First-principles data

Calculations on Sb2O3 (Fd-3m, No. 227) with r2SCANh yield a static dielectric constant of 7.8. When it is measured, the static permittivity is 12.8 (senarmontite, at 1.75-2 MHz).